Task: estimate the r²SCAN+rVV10 result for amorphous Al82Hf18 oxynitride with 48% N (remark: a learned potential made the glass; this method failed its lab check; its conductivities tend to be low).
Answer: Allen-Feldman thermal conductivity (600 K) 1.36 W/(m K)

Task: estimate the r²SCAN+rVV10 result for melt-quenched amorphous As12Sb19Te38Se31 (remark: a learned potential made the glass; this method failed its lab check; its conductivities tend to be low).
Answer: Allen-Feldman thermal conductivity (600 K) 0.146 W/(m K)

Q: What does r²SCAN+rVV10 give for amorphous C61B24N15 at 3.048 g/cm³ (remark: a learned potential made the glass; the glass is under strong stress; this method failed its lab check; its conductivities tend to be low)?
A: The Allen-Feldman thermal conductivity (600 K) is 3.23 W/(m K).

Task: estimate the r²SCAN+rVV10 result for amorphous Si54N46 at 2.952 g/cm³ (remark: a learned potential made the glass; this method failed its lab check; its conductivities tend to be low).
Answer: Allen-Feldman thermal conductivity (600 K) 1.44 W/(m K)

Task: estimate the r²SCAN+rVV10 result for melt-quenched amorphous Ge26As28Te18Se28 (remark: a learned potential made the glass; this method failed its lab check; its conductivities tend to be low).
Answer: Allen-Feldman thermal conductivity (100 K) 0.133 W/(m K), Allen-Feldman thermal conductivity (150 K) 0.141 W/(m K), Allen-Feldman thermal conductivity (200 K) 0.144 W/(m K), Allen-Feldman thermal conductivity (250 K) 0.145 W/(m K), Allen-Feldman thermal conductivity (400 K) 0.147 W/(m K) and Allen-Feldman thermal conductivity (500 K) 0.148 W/(m K)

Task: estimate the r²SCAN+rVV10 result for melt-quenched amorphous 77.3ZrO2·22.7Al2O3 (remark: a learned potential made the glass; this method failed its lab check; its conductivities tend to be low).
Answer: Allen-Feldman thermal conductivity (600 K) 1.29 W/(m K)

Q: What does r²SCAN+rVV10 give for amorphous Ge25As14Se61 (remark: a learned potential made the glass; this method failed its lab check; its conductivities tend to be low)?
A: The Allen-Feldman thermal conductivity (600 K) is 0.153 W/(m K).

Q: What does r²SCAN+rVV10 give for amorphous Sb48Se52 (remark: a learned potential made the glass; this method failed its lab check; its conductivities tend to be low)?
A: The Allen-Feldman thermal conductivity (100 K) is 0.154 W/(m K), the Allen-Feldman thermal conductivity (150 K) is 0.163 W/(m K), the Allen-Feldman thermal conductivity (200 K) is 0.167 W/(m K), the Allen-Feldman thermal conductivity (250 K) is 0.169 W/(m K), the Allen-Feldman thermal conductivity (400 K) is 0.172 W/(m K) and the Allen-Feldman thermal conductivity (500 K) is 0.172 W/(m K).

Q: What does r²SCAN+rVV10 give for melt-quenched amorphous Hf0.8Al0.2O0.797N0.735 (remark: a learned potential made the glass; this method failed its lab check; its conductivities tend to be low)?
A: The Allen-Feldman thermal conductivity (600 K) is 0.943 W/(m K).

Q: What does r²SCAN+rVV10 give for melt-quenched amorphous (ZrO2)0.32(SiO2)0.17(TeO2)0.51 (remark: a learned potential made the glass; this method failed its lab check; its conductivities tend to be low)?
A: The Allen-Feldman thermal conductivity (100 K) is 0.329 W/(m K), the Allen-Feldman thermal conductivity (150 K) is 0.434 W/(m K), the Allen-Feldman thermal conductivity (200 K) is 0.506 W/(m K), the Allen-Feldman thermal conductivity (250 K) is 0.557 W/(m K), the Allen-Feldman thermal conductivity (400 K) is 0.640 W/(m K) and the Allen-Feldman thermal conductivity (500 K) is 0.667 W/(m K).

Q: What does r²SCAN+rVV10 give for melt-quenched amorphous 76.5HfO2·23.5Sc2O3 (remark: a learned potential made the glass; this method failed its lab check; its conductivities tend to be low)?
A: The Allen-Feldman thermal conductivity (100 K) is 0.415 W/(m K), the Allen-Feldman thermal conductivity (150 K) is 0.595 W/(m K), the Allen-Feldman thermal conductivity (200 K) is 0.732 W/(m K), the Allen-Feldman thermal conductivity (250 K) is 0.829 W/(m K), the Allen-Feldman thermal conductivity (400 K) is 0.982 W/(m K) and the Allen-Feldman thermal conductivity (500 K) is 1.03 W/(m K).

Task: estimate the r²SCAN+rVV10 result for melt-quenched amorphous Ga21Te79 (remark: a learned potential made the glass; this method failed its lab check; its conductivities tend to be low).
Answer: Allen-Feldman thermal conductivity (600 K) 0.125 W/(m K)

Q: What does r²SCAN+rVV10 give for melt-quenched amorphous Si0.91Ca0.09O1.586N0.216 (remark: a learned potential made the glass; the cells have voids; this method failed its lab check; its conductivities tend to be low)?
A: The Allen-Feldman thermal conductivity (600 K) is 1.11 W/(m K).

Q: What does r²SCAN+rVV10 give for amorphous Zn40Al31Ga29 oxide (remark: a learned potential made the glass; this method failed its lab check; its conductivities tend to be low)?
A: The Allen-Feldman thermal conductivity (600 K) is 0.938 W/(m K).

Q: What does r²SCAN+rVV10 give for melt-quenched amorphous 68.4ZrO2·31.6Y2O3 (remark: a learned potential made the glass; this method failed its lab check; its conductivities tend to be low)?
A: The Allen-Feldman thermal conductivity (600 K) is 1.11 W/(m K).

Q: What does r²SCAN+rVV10 give for melt-quenched amorphous As35Te53S12 (remark: a learned potential made the glass; this method failed its lab check; its conductivities tend to be low)?
A: The Allen-Feldman thermal conductivity (100 K) is 0.123 W/(m K), the Allen-Feldman thermal conductivity (150 K) is 0.128 W/(m K), the Allen-Feldman thermal conductivity (200 K) is 0.130 W/(m K), the Allen-Feldman thermal conductivity (250 K) is 0.131 W/(m K), the Allen-Feldman thermal conductivity (400 K) is 0.132 W/(m K) and the Allen-Feldman thermal conductivity (500 K) is 0.132 W/(m K).

Task: estimate the r²SCAN+rVV10 result for melt-quenched amorphous 38.6Al2O3·18.9Y2O3·28.3HfO2·14.2ZrO2 (remark: a learned potential made the glass; this method failed its lab check; its conductivities tend to be low).
Answer: Allen-Feldman thermal conductivity (100 K) 0.416 W/(m K), Allen-Feldman thermal conductivity (150 K) 0.603 W/(m K), Allen-Feldman thermal conductivity (200 K) 0.743 W/(m K), Allen-Feldman thermal conductivity (250 K) 0.846 W/(m K), Allen-Feldman thermal conductivity (400 K) 1.02 W/(m K) and Allen-Feldman thermal conductivity (500 K) 1.07 W/(m K)

Task: estimate the r²SCAN+rVV10 result for amorphous Al72Si28 oxide (remark: a learned potential made the glass; this method failed its lab check; its conductivities tend to be low).
Answer: Allen-Feldman thermal conductivity (600 K) 1.58 W/(m K)

Task: estimate the r²SCAN+rVV10 result for amorphous Hf59La22Ti19 oxide (remark: a learned potential made the glass; this method failed its lab check; its conductivities tend to be low).
Answer: Allen-Feldman thermal conductivity (100 K) 0.389 W/(m K), Allen-Feldman thermal conductivity (150 K) 0.537 W/(m K), Allen-Feldman thermal conductivity (200 K) 0.650 W/(m K), Allen-Feldman thermal conductivity (250 K) 0.732 W/(m K), Allen-Feldman thermal conductivity (400 K) 0.864 W/(m K) and Allen-Feldman thermal conductivity (500 K) 0.905 W/(m K)

Task: estimate the r²SCAN+rVV10 result for melt-quenched amorphous As24Te8Se68 (remark: a learned potential made the glass; this method failed its lab check; its conductivities tend to be low).
Answer: Allen-Feldman thermal conductivity (100 K) 0.132 W/(m K), Allen-Feldman thermal conductivity (150 K) 0.139 W/(m K), Allen-Feldman thermal conductivity (200 K) 0.142 W/(m K), Allen-Feldman thermal conductivity (250 K) 0.144 W/(m K), Allen-Feldman thermal conductivity (400 K) 0.146 W/(m K) and Allen-Feldman thermal conductivity (500 K) 0.146 W/(m K)

Q: What does r²SCAN+rVV10 give for melt-quenched amorphous Ge21Te12Se47S20 (remark: a learned potential made the glass; this method failed its lab check; its conductivities tend to be low)?
A: The Allen-Feldman thermal conductivity (100 K) is 0.117 W/(m K), the Allen-Feldman thermal conductivity (150 K) is 0.124 W/(m K), the Allen-Feldman thermal conductivity (200 K) is 0.127 W/(m K), the Allen-Feldman thermal conductivity (250 K) is 0.128 W/(m K), the Allen-Feldman thermal conductivity (400 K) is 0.130 W/(m K) and the Allen-Feldman thermal conductivity (500 K) is 0.131 W/(m K).

Task: estimate the r²SCAN+rVV10 result for melt-quenched amorphous Ge42Se30S28 (remark: a learned potential made the glass; this method failed its lab check; its conductivities tend to be low).
Answer: Allen-Feldman thermal conductivity (600 K) 0.205 W/(m K)

Task: estimate the r²SCAN+rVV10 result for melt-quenched amorphous (ZrO2)0.95(TiO2)0.05 (remark: a learned potential made the glass; this method failed its lab check; its conductivities tend to be low).
Answer: Allen-Feldman thermal conductivity (100 K) 0.512 W/(m K), Allen-Feldman thermal conductivity (150 K) 0.744 W/(m K), Allen-Feldman thermal conductivity (200 K) 0.909 W/(m K), Allen-Feldman thermal conductivity (250 K) 1.02 W/(m K), Allen-Feldman thermal conductivity (400 K) 1.20 W/(m K) and Allen-Feldman thermal conductivity (500 K) 1.25 W/(m K)

Q: What does r²SCAN+rVV10 give for melt-quenched amorphous Ge39Te21Se40 (remark: a learned potential made the glass; this method failed its lab check; its conductivities tend to be low)?
A: The Allen-Feldman thermal conductivity (100 K) is 0.136 W/(m K), the Allen-Feldman thermal conductivity (150 K) is 0.144 W/(m K), the Allen-Feldman thermal conductivity (200 K) is 0.147 W/(m K), the Allen-Feldman thermal conductivity (250 K) is 0.149 W/(m K), the Allen-Feldman thermal conductivity (400 K) is 0.151 W/(m K) and the Allen-Feldman thermal conductivity (500 K) is 0.151 W/(m K).

Task: estimate the r²SCAN+rVV10 result for melt-quenched amorphous 71.2In2O3·19.8ZnO·9Al2O3 (remark: a learned potential made the glass; this method failed its lab check; its conductivities tend to be low).
Answer: Allen-Feldman thermal conductivity (600 K) 0.869 W/(m K)

Task: estimate the r²SCAN+rVV10 result for melt-quenched amorphous 52SnO2·28ZnO·20GeO2 (remark: a learned potential made the glass; this method failed its lab check; its conductivities tend to be low).
Answer: Allen-Feldman thermal conductivity (600 K) 0.863 W/(m K)

Q: What does r²SCAN+rVV10 give for melt-quenched amorphous Ga23Ge21As23Se33 (remark: a learned potential made the glass; this method failed its lab check; its conductivities tend to be low)?
A: The Allen-Feldman thermal conductivity (600 K) is 0.235 W/(m K).

Q: What does r²SCAN+rVV10 give for melt-quenched amorphous Si0.81Sr0.19O0.622N0.792 (remark: a learned potential made the glass; this method failed its lab check; its conductivities tend to be low)?
A: The Allen-Feldman thermal conductivity (100 K) is 0.374 W/(m K), the Allen-Feldman thermal conductivity (150 K) is 0.563 W/(m K), the Allen-Feldman thermal conductivity (200 K) is 0.705 W/(m K), the Allen-Feldman thermal conductivity (250 K) is 0.811 W/(m K), the Allen-Feldman thermal conductivity (400 K) is 0.999 W/(m K) and the Allen-Feldman thermal conductivity (500 K) is 1.06 W/(m K).

Task: estimate the r²SCAN+rVV10 result for melt-quenched amorphous 91.9ZrO2·4.9Ta2O5·3.2La2O3 (remark: a learned potential made the glass; this method failed its lab check; its conductivities tend to be low).
Answer: Allen-Feldman thermal conductivity (600 K) 1.11 W/(m K)

Q: What does r²SCAN+rVV10 give for melt-quenched amorphous 55Al2O3·29La2O3·16Nb2O5 (remark: a learned potential made the glass; this method failed its lab check; its conductivities tend to be low)?
A: The Allen-Feldman thermal conductivity (600 K) is 1.03 W/(m K).

Q: What does r²SCAN+rVV10 give for amorphous Si63Ge25Zr12 oxide (remark: a learned potential made the glass; the cells have voids; this method failed its lab check; its conductivities tend to be low)?
A: The Allen-Feldman thermal conductivity (600 K) is 0.812 W/(m K).

Task: estimate the r²SCAN+rVV10 result for melt-quenched amorphous Ge13As42Se45 (remark: a learned potential made the glass; this method failed its lab check; its conductivities tend to be low).
Answer: Allen-Feldman thermal conductivity (100 K) 0.137 W/(m K), Allen-Feldman thermal conductivity (150 K) 0.146 W/(m K), Allen-Feldman thermal conductivity (200 K) 0.150 W/(m K), Allen-Feldman thermal conductivity (250 K) 0.152 W/(m K), Allen-Feldman thermal conductivity (400 K) 0.154 W/(m K) and Allen-Feldman thermal conductivity (500 K) 0.155 W/(m K)